GaAlN2 [Cm], Cm order with 50% unlike pairs; PBE; energy difference ΔE with respect to the Cm arrangement having 56% dissimilar-atom pairs 0.770 meV per atom
MgZnO2 [Cm], Cm order with 50% unlike pairs; rigid-ion Morse (force field); energy difference ΔE with respect to the Cm arrangement having 56% dissimilar-atom pairs 0.294 meV per atom